Computed values

compound, system, theory, remark, ⁷³Ge principal hyperfine coupling constant of smallest magnitude [MHz], ⁷³Ge A-tensor principal component (second largest in magnitude) [MHz], ⁷³Ge principal hyperfine coupling constant (largest in magnitude) [MHz]
hexagonal GeO2, "nitrogen atom occupying an oxygen lattice site paired with a nitrogen atom occupying an oxygen lattice site, charge +1, spin 1/2, about C1 symmetry, nucleus: Ge with 3 O at 1.72 to 1.75 Å and 1 N at 1.96 Å, 3.04 Å from the atom with the most spin", hybrid DFT (HSE06), the isotropic part lacks core polarization, 2.02, 3.66, 4.31
zinc-blende Si0.5Ge0.5, "tungsten in an interstitial position, an ordered alloy, charge +1, spin 1/2, about C3v symmetry, nucleus: Ge with 4 Si at 2.40 to 2.52 Å and 1 W at 2.79 Å, 2.79 Å from the atom with the most spin, mean of 3 alike", hybrid DFT (HSE06), sensitive to the k-mesh; the isotropic part lacks core polarization, 0.84, 1.41, -12.2
alpha-Ge, "monovacancy paired with gallium on a lattice site, at the measured lattice, charge -2, spin 1/2, about Cs symmetry, nucleus: Ge with 4 Ge at 2.45 to 2.47 Å, 4.3 Å from the atom with the most spin, mean of 2 alike", hybrid DFT (HSE06), probably depends on the cell's size; sensitive to the k-mesh; the isotropic part lacks core polarization, -4.81, -5.06, -11.3